NbRu3P2 (space group Pmc2_1, No. 26); DFT-r2SCAN; density of states at the Fermi energy 0.60 per eV per atom
Sr2Ag3In4Sn (space group P-4m2, No. 115); DFT-r2SCAN; density of states at the Fermi energy 0.38 per eV per atom
L12 Pt3In (space group Pm-3m); DFT-r2SCAN; density of states at the Fermi energy 0.78 per eV per atom
CuIn2Se4 (space group I-4, No. 82); r2SCAN+rVV10; density of states at the Fermi energy 0.68 per eV per atom
pyrite-type RhSe2 (space group Pa-3); DFT-r2SCAN; density of states at the Fermi energy 0.74 per eV per atom
Mn2Ru3Al (space group Cmmm, No. 65); DFT-r2SCAN; density of states at the Fermi energy 0.64 per eV per atom
MnPd4Bi (space group C2/m, No. 12); DFT-r2SCAN; density of states at the Fermi energy 0.49 per eV per atom
Sc5InGa6 (space group Immm, No. 71); DFT-r2SCAN; density of states at the Fermi energy 0.42 per eV per atom
Ti6ZnBi (space group Pm-3, No. 200); DFT-r2SCAN; density of states at the Fermi energy 1.31 per eV per atom
VMnNiPt (space group Pmmm); DFT-r2SCAN; density of states at the Fermi energy 0.47 per eV per atom
Pt6AgZn (space group P4/mmm, No. 123); DFT-r2SCAN; density of states at the Fermi energy 0.79 per eV per atom
CaSc5Al3 (space group P6_3/mcm, No. 193); DFT-r2SCAN; density of states at the Fermi energy 0.73 per eV per atom
RhGe4 (space group P3121); DFT-r2SCAN; density of states at the Fermi energy 0.29 per eV per atom
Pd3Au3Zn2 (space group P-62m, No. 189); DFT-r2SCAN; density of states at the Fermi energy 0.27 per eV per atom
Sr2Rh4Bi3Sb (space group P-4m2, No. 115); DFT-r2SCAN; density of states at the Fermi energy 0.53 per eV per atom
NiCuZn5 (space group P4/mmm, No. 123); DFT-r2SCAN; density of states at the Fermi energy 0.34 per eV per atom